Calculated properties

Al₄AsIn₃P₆ in Cm, neutral In monovacancy (V(In)) (site 2 of 3), simulation box of 42 atoms | DFT-HSE06 (remark: doubtful: the moment doesn't fit the electron count, so bands are partly filled on this k-mesh) | calculated largest Eg near the Fermi energy 1.119 eV | calculated ε(lowest unoccupied) − ε(highest occupied) 0.000 eV | net μ_spin per cell 2 Bohr magnetons | maximum local spin moment 0.483 Bohr magnetons
Cu₄NaO₁₂Te₂Tl₃ in C2/m, Pb at the Tl position (Pb(Tl)) (site 2 of 2), 1 out of 6 | HSEsol (remark: not the ground state) | calculated largest Eg near the Fermi energy 2.401 eV | calculated ε(lowest unoccupied) − ε(highest occupied) 0.000 eV | net μ_spin per cell 7 Bohr magnetons | maximum local spin moment 0.688 Bohr magnetons